First-principles data

| compound | symmetry | case | method | remark | result |
|---|---|---|---|---|---|
| MgAl2C2 | No. 186 | - | r²SCAN | - | calculated band gap 1.66 eV |
| Bi2MgTe4 | No. 36 | (012) slab | r²SCAN+rVV10 | perhaps lowered by a distortion | surface energy 0.44 J/m2 |
| ErPt | No. 194 | - | r²SCAN | - | shear modulus 42 GPa; Young's modulus 111 GPa |
| Pt3In3Sn4 | Im-3m | (321) surface | r²SCAN | - | surface energy 0.58 J/m2 |